Simulation summary

| Crystal | Case | Method | Remark | Thermochemical threshold Eth(0 K) [eV] |
|---|---|---|---|---|
| the gas-phase dissociative electron attachment e⁻ + ScH(vinyl)2 → ScH(vinyl) + C2H3⁻ | - | r²SCAN-D4//ωB97X-D3(BJ) | not checked against measurements | 2.98 |
| gas-phase dissociative electron attachment e⁻ + ZnEt2(py) → ZnEt(py) + C2H5⁻ | py: pyridine | B2GP-PLYP-D3(BJ)//ωB97X-D3(BJ) | not checked against measurements | 3.11 |
| the gas-phase dissociative ionization e⁻ + NH2OH → HONH⁺ + H + 2 e⁻ | parent molecule: hydroxylamine | PBE0-D3(BJ)//ωB97X-D3(BJ) | - | 13.08 |
| gas-phase dissociative ionization e⁻ + AlMe3(CO) → AlMe2(CO) + CH3⁺ + 2 e⁻ | - | ωB97M-V//ωB97X-D3(BJ) | not checked against measurements | 12.84 |
| the gas-phase dissociative ionization e⁻ + SiHF2 → SiF2⁺ + H + 2 e⁻ | - | B2GP-PLYP-D3(BJ)//ωB97X-D3(BJ) | not checked against measurements | 12.39 |
| the gas-phase ion-pair formation e⁻ + Si(vinyl)Cl3 → SiCl3⁻ + C2H3⁺ + e⁻ | - | CCSD(T)//ωB97X-D3(BJ) | not checked against measurements | 10.04 |
| dissociative electron capture by SnF to give Sn + F⁻ in the gas phase | - | B2GP-PLYP-D3(BJ)//ωB97X-D3(BJ) | not checked against measurements; an atom's spin-orbit lowering may be too small | 1.55 |
| Zr(OH)2 + Cl⁻ channel of DEA to gaseous ZrCl(OH)2 | - | ωB97M-V//ωB97X-D3(BJ) | not checked against measurements; a ground state's spin is unsure | 1.93 |
| gas-phase dissociative electron attachment e⁻ + Ru(allyl)I(CO) → RuI(CO) + allyl⁻ | - | r²SCAN-D4//ωB97X-D3(BJ) | not checked against measurements; a ground state's spin is unsure | 3.02 |
| gas-phase ion-pair formation e⁻ + MoCp2(OH)2 → MoCp2(OH)⁺ + OH⁻ + e⁻ | - | r²SCAN-D4//ωB97X-D3(BJ) | not checked against measurements | 7.04 |
| dissociative electron ionisation of isolated Co(SiH3) (products: Co⁺, SiH3, 2 e⁻) | - | B2GP-PLYP-D3(BJ)//ωB97X-D3(BJ) | not checked against measurements | 9.92 |
| the gas-phase ion-pair formation e⁻ + AlMe(NMe2)2 → Al(NMe2)2⁺ + CH3⁻ + e⁻ | - | B2GP-PLYP-D3(BJ)//ωB97X-D3(BJ) | not checked against measurements | 9.79 |
| gas-phase dissociative electron attachment e⁻ + SiH2(NEt2) → SiH(NEt2)⁻ + H | - | r²SCAN-D4//ωB97X-D3(BJ) | not checked against measurements | 2.06 |
| gas-phase dissociative electron attachment e⁻ + InMe2(NMe2) → InMe(NMe2) + CH3⁻ | - | CCSD(T)//ωB97X-D3(BJ) | not checked against measurements | 2.69 |
| gas-phase ion-pair formation e⁻ + GeCl4(py) → GeCl4⁻ + pyridine⁺ + e⁻ | py: pyridine | ωB97M-V//ωB97X-D3(BJ) | not checked against measurements | 7.35 |
| gas-phase dissociative ionization e⁻ + Br2 → Br⁺ + Br + 2 e⁻ | parent molecule: bromine | ωB97M-V//ωB97X-D3(BJ) | - | 13.50 |